Simulation summary

| compound | space group | method | remark | result |
|---|---|---|---|---|
| Ba2NiAs2 | Ibam | r2SCAN meta-GGA | - | spin polarization ratio at the Fermi energy (absolute value) 0.0 % |
| Zr2CuZn3 | P6/mmm | r2SCAN meta-GGA | the magnetic order is undecided | spin polarization ratio at the Fermi energy (absolute value) 15 %; FM stabilisation energy against the most favourable competing order 1 meV per magnetic atom |
| NpVB4 | Pbam | r2SCAN meta-GGA | the magnetic order is undecided | spin polarization ratio at the Fermi energy (absolute value) 77 % |
| Zr2TiCu3 | P63/mmc | r2SCAN meta-GGA | - | spin polarization ratio at the Fermi energy (absolute value) 16 % |
| MnRuAs | Ima2 | r2SCAN meta-GGA | - | spin polarization ratio at the Fermi energy (absolute value) 37 %; FM stabilisation energy against the most favourable competing order 40 meV per magnetic atom |
| CeIr4B4 | P42/n | r2SCAN meta-GGA | - | spin polarization ratio at the Fermi energy (absolute value) 57 % |
| Mn4NBr5 | P-3m1 | r2SCAN+U+rVV10 | the magnetic order is undecided | spin polarization ratio at the Fermi energy (absolute value) 100 %; FM stabilisation energy against the most favourable competing order -140 meV per magnetic atom |
| CeAg3Al6 | P6/mmm | r2SCAN meta-GGA | - | spin polarization ratio at the Fermi energy (absolute value) 0.0 % |